Formula	Space group	Case	Theory	Remark	Result
CoPd₃Ni₂	Amm2	-	DFT (LDA)	-	near-Fermi-level density of states (DOS, window half-width ≈ 0.2 eV) 1.481 states/eV per atom; spin polarisation of the electronic states near the Fermi level -77.94 %; maximum local spin moment 2.022 Bohr magnetons
CaCdMn₂Bi₄	Pmm2	-	DFT-PBEsol	-	cell volume per atom 25.4 Å^3/atom
K₃SbAs₂Cl₂	Fmm2	under an applied pressure of 3 GPa	SCAN	doubtful	near-Fermi-level density of states (DOS, window half-width ≈ 0.2 eV) 0.130 states/eV per atom
Ru₂Ni	P3̄m1	-	DFT-PBEsol	-	near-Fermi-level density of states (DOS, window half-width ≈ 0.2 eV) 1.390 states/eV per atom; average Fermi velocity 3.636 10⁵ m/s; polycrystalline shear modulus in the Voigt-Reuss-Hill approximation 142.9 GPa; Young's modulus (Voigt–Reuss–Hill average) 368.1 GPa; C11 525.1 GPa; C12 221.0 GPa
BiSb₃Te₆	-	2D slab	DFT-PBEsol	-	formation energy -0.11 eV/atom
Fe₂Mo	P6₃/mmc	+1% equibiaxial strain in (101̄0)	DFT-PBEsol	doubtful	near-Fermi-level density of states (DOS, window half-width ≈ 0.4 eV) 1.219 states/eV per atom; spin polarisation of the electronic states near the Fermi level 9.60 %; maximum local spin moment 1.111 Bohr magnetons; elastic strain energy 3.345 meV atom⁻¹; mean biaxial stress (tension positive) 4.811 GPa
In₂NAs	R3m	uniaxial strain ∥ [0001]: -1%	DFT (r2SCAN)	-	near-Fermi-level density of states (DOS, window half-width ≈ 0.2 eV) 0.112 states/eV per atom; elastic strain energy 0.863 meV atom⁻¹; applied uniaxial stress (σ > 0 for tension) -1.307 GPa
IrCo₃	Pm3̄m	-	DFT-PBE	doubtful	cell volume per atom 11.9 Å^3/atom